Computed values

We ran r²SCAN on ZrNi2Al5 (I4/mmm) and found that its bulk modulus B is 131 GPa.
We ran r²SCAN on NaFe2O2N (Cm) and found that its E_form is -1.19 eV/atom.
We ran r²SCAN+U+rVV10 on Mn7S2Cl10 (P-3m1) and found that its energy above the convex hull of competing phases is 2 meV/atom.
When ZnScInS4 (Imma) is calculated with r²SCAN, the average volume per atom is 21.1 Å³ per atom.
We ran GGA-PBEsol on CeGaSi2 (P-3m1) and found that its log₁₀(T_K/K) is 2.4, its fraction of time with no 4f electrons on Ce within the Kondo model is 7 % and its 4f hybridization strength averaged over the 3 eV below the Fermi level is 85 meV.
When FeRuP (Pnma) is calculated with r²SCAN, the shear modulus μ is 105 GPa and the elastic modulus (E) is 271 GPa.
We ran r²SCAN on K2NaMoO3F3 (P4_2nm) and found that its net spin moment is 0.00 μB per atom.
When In2HfF6 (P-3m1) is calculated with GGA-PBE, the E_form is -2.87 eV/atom.
We ran HSEsol on LiAlPoTe (I2_12_12_1) and found that its net spin moment is 0.00 μB per atom.
When Mn(HPO3)(HPO4) (P1) is calculated with r²SCAN+U, the E_form is -1.87 eV/atom.
When Ca2ZnAl2N4 (C2/c) is calculated with r²SCAN, the net spin moment is 0.00 μB per atom.
In the lab, AgInTe2 (I-42d) shows a formation enthalpy of -123 kJ/mol. When AgInTe2 (Pma2) is calculated with r²SCAN+rVV10, the E_form is -0.29 eV/atom.